Computed values

half-monolayer (2×1) phase of O in triply coordinated sites on Mo(110), surface Mo atom (bonded to O and 10 Mo, and to Cl of the adsorbate; 1.1 Å below the adsorbate-free surface's top heavy atom; one of 5 alike) beside reacted MoCl5 (split into Cl4Mo (on Mo and O) and Cl (on Mo)), adsorbed at an areal density of 0.89/nm² by RPBE ΔSCF on r2SCAN+rVV10 geometries (remark: its lab check passed, but had no case like this; other products may be lower) → BE(Mo 3d5/2) relative to the Fermi edge with single-line experimental calibration 228.07 eV, Mo 3d5/2 core-level shift with respect to the substrate line 0.17 eV